Calculated properties

When a carbon–strontium defect pair (C_O–Sr_Hf) in m-HfO2 (charge -1, spin 1/2, on the O site with 3 Hf at a mean 2.08 Å, about C1 symmetry, nucleus: Hf with 7 O at 2.05 to 2.21 Å, 3.04 Å from the atom with the most spin) is calculated with HSE06 hybrid DFT (remark: the isotropic part lacks core polarization), the principal component of A(¹⁷⁷Hf) with the smallest absolute value is 7.35 MHz, the intermediate-magnitude principal value of the ¹⁷⁷Hf hyperfine tensor is 7.66 MHz and the largest-magnitude principal value of the ¹⁷⁷Hf hyperfine tensor is 10.1 MHz. When the dissociation of SiH3Cl* into SiH2Cl* and H* on the Si-terminated C54 TiSi2(111) surface precovered with 5.9 I atoms/nm² (supercell area of 1.36 nm²) is calculated with optB88-vdW//rev-vdW-DF2 (remark: the same calculation in rev-vdW-DF2 missed its lab check on clean surfaces' barriers; the surface itself rearranges; the layer has a lower arrangement that the search missed; the saddle has no imaginary mode on a rigid slab; the layer rearranges into a higher form than its reference, and a lower one may exist), the reverse barrier height, Eb,rev, from products at infinite separation on the surface is 0.50 eV. We ran harmonic transition-state theory on optB88-vdW//rev-vdW-DF2 on the reaction Zn(C2H5)2* → Zn(C2H5)* + C2H5* on Ru(0001) precovered with 15.7 Zn per nm² (1.02 nm² cell) (remark: the same calculation in rev-vdW-DF2 missed its lab check on clean surfaces' barriers; may be too fast, as any rise to the separated fragments isn't counted) and found that its log10 of the forward rate coefficient in s⁻¹ at 200 °C is 10.2, its log10 of the forward rate coefficient in s⁻¹ at 300 °C is 10.5, its log10 of the forward rate coefficient in s⁻¹ at 400 °C is 10.7 and its log10 of the reactive sticking coefficient at 300 °C is -0.8. When the attack of aqueous F⁻ that breaks the Si–Si bond of the SiGe cluster model SiF3-Si(SiH3)(GeH3)2 (3 extra explicit H2O, [etchant] = 1 M, associative pathway) is calculated with ωB97M-V/C-PCM//B3LYP-D4 (remark: this method missed its lab check; the change with temperature is unreliable), the log10 of the reaction rate per bond in 1/s from the Eyring equation at 80 °C with 1 M etchant is 5.7.